Calculated properties

| Crystal | Space group | Functional | ΔE_f [eV/atom] |
|---|---|---|---|
| Cd3HgSn4Se4 | P3m1 | MACE-MPA-0 (machine-learned potential) | -0.22 |